Compound  System  Functional  Remark  Isotropic part of the ⁴⁷Ti hyperfine tensor [MHz]  A_dip(⁴⁷Ti) (A∥ = A_iso + 2A_dip) [MHz]
anatase (TiO2)  Mn substituting for Ti (Mn_Ti), charge -1, spin 2, about D2d symmetry, nucleus: Ti with 6 O at 1.92 to 2.02 Å, 3.02 Å from the atom with the most spin, mean of 4 alike  r2SCAN on HSE06 geometries  hardly checked against measurements for such a metal; in a test radical the isotropic part was over 25% off the all-electron value  -0.92  -0.21